Calculations on an antipolar o-ZrO$_2$ (100) film (Pbca, freestanding, 6 cation layers thick) (planes indexed using lattice constants 10.1, 5.3, 5.1 Å, after adsorption of 1 NH$_3$ on each face of the 27 Å² cell) with PBEsol on r2SCAN+rVV10 geometries (remark: not checked against measurements) yield a surface energy (mean of both faces, relative to the crystal and free NH3 at 0 K) of 0.88 J/m², an energy relative to the bulk monoclinic (P21/c) phase and free NH3 at 0 K of 284.7 meV per cation, an energy of the crystal that it was cut from relative to the bulk monoclinic (P21/c) phase of 41.0 meV per cation and an energy change from the bare film (per NH3 taken up, negative if favorable) of -1.421 eV.